DFT results

Formula, Symmetry, Case, Method, Remark, Effective mass of electrons [mₑ]
YCoZn4, F-43m, at 7.5 GPa, optPBE-vdW, doubtful: the gap is so narrow that the bands may be inverted, 0.83